First-principles data

- orthorhombic hafnium monosilicide (HfSi) (#62), V_Hf-V_Si divacancy: RPBE (remark: the same calculation in r2SCAN missed its lab check on diffusion in compounds) activation energy for migration along [010] 1.70 eV, activation energy for diffusion along b (formation + migration), stoichiometric crystal at 300 °C 5.14 eV